Computed values

Q: What does transition-state theory on r2SCAN+rVV10 give for a single Fe adatom at an A step (with a square microfacet) of Os(0001) (remark: this method missed its lab check on barriers)?
A: The edge-diffusion jump rate per path along the base of the step at 25 °C is 0.066 s⁻¹, the edge-diffusion jump rate per path along the base of the step at 100 °C is 42 s⁻¹, the edge-diffusion jump rate per path along the base of the step at 250 °C is 68000 s⁻¹ and the edge-diffusion jump rate per path along the base of the step at 400 °C is 4e+06 s⁻¹.